formula; symmetry; system; measured; method; remark; result
tetragonal Y3Fe4Si4; I-42m, #121; -; -; DFT (r2SCAN); -; density of states within about 0.4 eV of the Fermi level 0.816 states/eV per atom
monoclinic LaPt2Ni; C2/m, #12; Zr_La (20-fold site), substituted fraction x = 1/9; -; SOGGA; -; "density of states within about 0.4 eV of the Fermi level 0.773 states/eV per atom; net spin moment of the cell 0.019 μB; largest spin moment on one atom 0.002 μB"
tetragonal Zr2RhNiCu2In2; P-4m2, #115; neutral In_Ni, 32 atoms/cell; -; DFT (r2SCAN); -; density of states within about 0.4 eV of the Fermi level 0.452 states/eV per atom
rock-salt indium(II) telluride; -; Fe_In, substituted fraction x = 1/16; -; DFT (LDA); -; "density of states within about 0.4 eV of the Fermi level 0.483 states/eV per atom; spin polarisation near the Fermi level -13.71 %; net spin moment of the cell 2.989 μB; largest spin moment on one atom 3.091 μB"
hexagonal Hf3Co2Au3; P-62m, #189; Li_Au, substituted fraction x = 1/9; -; DFT-PBEsol; -; density of states within about 0.4 eV of the Fermi level 0.649 states/eV per atom
orthorhombic CaCoS2; Pmmn, #59; -; -; TM; -; density of states within about 0.4 eV of the Fermi level 0.465 states/eV per atom
BaCu3O4; Cmmm; Ag substituting for Cu (site 2 of 2), 1 in 12; -; DFT-PBEsol; doubtful: the moment doesn't fit the electron count, so bands are partly filled on this k-mesh; "density of states within about 0.4 eV of the Fermi level 0.340 states/eV per atom; spin polarisation near the Fermi level 0.82 %; net spin moment of the cell 1.084 μB; largest spin moment on one atom 0.269 μB"
ScCu9In2; C2/m; neutral Cu vacancy (site 1 of 3), 36-atom cell; -; DFT-PBEsol; -; density of states within about 0.4 eV of the Fermi level 0.486 states/eV per atom
orthorhombic niobium tin carbide (Nb2SnC); Cmcm, #63; -; -; DFT (r2SCAN); -; density of states within about 0.4 eV of the Fermi level 0.460 states/eV per atom
Sc5O2; P-1; neutral Sc vacancy (site 3 of 3), 28-atom cell; -; MS-B86bl; -; density of states within about 0.4 eV of the Fermi level 0.949 states/eV per atom
orthorhombic BaCu2InSe2S2; Fmm2, #42; -; -; N12; -; "density of states within about 0.4 eV of the Fermi level 0.343 states/eV per atom; energy of mixing from BaCu2InS4 and BaCu2InSe4 in the I-42m structure 13.61 meV/atom"
hexagonal Ti3Ir2In3; P-62m, #189; -; -; SOGGA; -; density of states within about 0.4 eV of the Fermi level 0.535 states/eV per atom
NiAs-type aluminium arsenide; P6_3/mmc, #194; Sn_Al, substituted fraction x = 1/18; -; BEEF-vdW; -; density of states within about 0.4 eV of the Fermi level 0.207 states/eV per atom
SrCu2O3; Cmmm; H substituting for O (6-fold site), 1 in 18; -; DFT (r2SCAN); -; density of states within about 0.4 eV of the Fermi level 0.294 states/eV per atom
D03 trimanganese silicide; -; -; ordered moment = 0.19 μB (DO3, for Mn, A,C site); DFT (r2SCAN); -; "density of states within about 0.4 eV of the Fermi level 0.680 states/eV per atom; spin polarisation near the Fermi level 42.56 %; largest spin moment on one atom 2.858 μB"
orthorhombic Mg2CuGa8; Cmmm, #65; Si_Ga (site 1 of 3), substituted fraction x = 1/24; -; DFT (r2SCAN); -; density of states within about 0.4 eV of the Fermi level 0.345 states/eV per atom
trigonal CsNaCd2Sb2; P-3m1, #164; As_Sb, substituted fraction x = 1/8; -; DFT-PBEsol; -; density of states within about 0.4 eV of the Fermi level 0.141 states/eV per atom
(110) cubic NiBi2 surface; Pa-3, #205; thickness t = 9.2 Å; -; DFT (LDA); -; density of states within about 0.4 eV of the Fermi level 0.621 states/eV per atom
CrN; I4/m; Fe substituting for Cr, 1 in 12; -; SG4; -; density of states within about 0.4 eV of the Fermi level 0.701 states/eV per atom
trigonal TiSn3NbS10; P3m1, #156; neutral Ti_Sn (site 2 of 3), 45 atoms/cell; -; SOGGA; -; density of states within about 0.4 eV of the Fermi level 0.253 states/eV per atom
A15 niobium stannide; -; Si_Sn, substituted fraction x = 1/8; -; OFR2; -; density of states within about 0.4 eV of the Fermi level 1.110 states/eV per atom
tetragonal Sr3Ni4Cu4; I-42m, #121; -; -; hybrid DFT (HSE06); doubtful: the average over energy may be far from the value at the Fermi level itself, and can even change the other way; density of states within about 0.4 eV of the Fermi level 0.257 states/eV per atom
tetragonal Ni2ZrGe2; P4/nmm, #129; Ga_Ge (5-fold site), substituted fraction x = 1/16; -; DFT (r2SCAN); -; density of states within about 0.4 eV of the Fermi level 0.511 states/eV per atom
tetragonal ZrRhAl5; P4/mmm, #123; -; -; DFT (r2SCAN); -; density of states within about 0.4 eV of the Fermi level 0.295 states/eV per atom
trigonal CoCuSnBi; P3m1, #156; neutral V_Cu, 36 atoms/cell; -; DFT (r2SCAN); -; density of states within about 0.4 eV of the Fermi level 0.622 states/eV per atom
trigonal Au3Cu5Sn8; P-3m1, #164; neutral V_Sn (site 4 of 4), 48 atoms/cell; -; SG4; -; density of states within about 0.4 eV of the Fermi level 0.355 states/eV per atom
LiYbCu2P2; P-3m1; neutral P-on-Cu antisite, 24-atom cell; -; hybrid DFT (HSE06); -; density of states within about 0.4 eV of the Fermi level 0.279 states/eV per atom
hexagonal YNi3AlB; P6/mmm, #191; neutral V_Y (next to 6 Al, 12 Ni and 2 Y), 36 atoms/cell; -; DFT (LDA); -; density of states within about 0.4 eV of the Fermi level 0.529 states/eV per atom
monoclinic Al10As3P5Sb2; Pm, #6; -; -; r²SCAN-L; -; density of states within about 0.4 eV of the Fermi level 0.263 states/eV per atom
trigonal La3Au2Ag3; P31m, #157; Cu_Au, substituted fraction x = 1/6; -; DFT-PBEsol; -; density of states within about 0.4 eV of the Fermi level 0.749 states/eV per atom
monoclinic Ti3Nb2CN4; C2/m, #12; -; -; DFT-PBEsol; -; density of states within about 0.4 eV of the Fermi level 0.396 states/eV per atom
Ta6Ni7; R-3m; -; -; DFT-PBEsol; -; "density of states within about 0.4 eV of the Fermi level 1.002 states/eV per atom; shear modulus (Hill average) 109.1 GPa; Young's modulus (Hill average) 283.9 GPa; elastic constant C11 400.8 GPa; elastic constant C12 172.4 GPa; elastic constant C13 144.0 GPa"